Crystal	System	Method	Remark	Solution energy (taking up wurtzite BeO and giving off monoclinic HfO2) [eV per Be]	Change in vacuum-level discontinuity on dopant incorporation (surface near the dopants minus remote surface) [eV]
vacuum-separated HfO₂ (101) slab containing 6 cation planes and constructed from the tetragonal structure (space group P42/nmc)	indexing cell: 3.6 × 3.6 × 5.2 Å, surfaces: bare, defects per 45 Å² cell: 1 Be_Hf and 1 V_O, dopant position: outermost cation layer	PBEsol on r2SCAN+rVV10 geometries	not checked against measurements; the doped film is only metastable	0.924	0.04